{"formula": "first transition state in the aqueous cleavage of the Si-Cl bond of SiCl3-Cl by HF2⁻", "case": "3 further explicit waters, etchant at 1 mol/L, associative path; at this point: Si-F forms", "xc": "ωB97M-V/SMD//B3LYP-D4", "bond order (Wiberg) of the Si–Cl linkage to the departing fragment": 0.80, "central Si atomic charge (IAO) [e]": 1.19, "IAO charge on the leaving Cl [e]": -0.38, "Wiberg bond index of the forming Si–F bond": 0.14}
{"formula": "the first transition state in the aqueous cleavage of the Si-Cl bond of Si(OH)3-Cl by water", "case": "3 further explicit waters, in pure water, associative path; at this point: Si-O forms", "xc": "ωB97M-V/SMD//B3LYP-D4", "bond order (Wiberg) of the Si–Cl linkage to the departing fragment": 0.71, "central Si atomic charge (IAO) [e]": 1.76, "IAO charge on the leaving Cl [e]": -0.47, "Wiberg bond index of the forming Si–O bond": 0.23}
{"formula": "first transition state in the aqueous cleavage of the Si-Cl bond of SiCl(OH)2-Cl by water (helped by HF)", "case": "3 further explicit waters, etchant at 1 mol/L, associative path; at this point: Si-O forms", "xc": "ωB97M-V/SMD//B3LYP-D4", "bond order (Wiberg) of the Si–Cl linkage to the departing fragment": 0.80, "central Si atomic charge (IAO) [e]": 1.59, "IAO charge on the leaving Cl [e]": -0.39, "Wiberg bond index of the forming Si–O bond": 0.24}
{"formula": "the first transition state in the aqueous cleavage of the Si-Cl bond of Si(OSiH3)2(OH)-Cl (a cluster model of SiO2 with leftover Cl) by water", "case": "3 further explicit waters, in pure water, associative path; at this point: Si-O forms", "xc": "ωB97M-V/SMD//B3LYP-D4", "bond order (Wiberg) of the Si–Cl linkage to the departing fragment": 0.68, "central Si atomic charge (IAO) [e]": 1.76, "IAO charge on the leaving Cl [e]": -0.47, "Wiberg bond index of the forming Si–O bond": 0.23}
{"formula": "the intermediate in the aqueous cleavage of the Si-Cl bond of SiH3-Cl by water (helped by HF)", "case": "3 further explicit waters, etchant at 1 mol/L, associative path; at this point: adduct", "xc": "ωB97M-V/SMD//B3LYP-D4", "bond order (Wiberg) of the Si–Cl linkage to the departing fragment": 0.58, "central Si atomic charge (IAO) [e]": 0.85, "IAO charge on the leaving Cl [e]": -0.58, "Wiberg bond order (WBO) of the new silicon–oxygen bond": 0.33}
{"formula": "SiCl(OH)₂-Cl(aq)", "case": "before any attack on the bond shown by the dash", "xc": "ωB97M-V/SMD//B3LYP-D4", "bond order (Wiberg) of the Si–Cl linkage to the departing fragment": 0.86, "central Si atomic charge (IAO) [e]": 1.62, "IAO charge on the leaving Cl [e]": -0.35, "HOMO energy [eV]": -11.418, "lowest virtual orbital energy ε_L (possibly a diffuse state) [eV]": 0.507}